| Compound | System | Method | Remark | Exit angle of the reflected H (from the normal) [degrees] | Scattering angle of the reflected H (from its incident direction) [degrees] |
|---|---|---|---|---|---|
| bare W(110) | one impact of a neutral 5 eV H atom, incident along the normal, on a line that passes 0.87 Å from W at the top and 0.84 Å from W 2.1 Å below the top, slab at 0 K | r²SCAN molecular dynamics | not checked against measurements; one trajectory, not a mean; leaves out the loss to the electrons, which may be larger | 79 | 101 |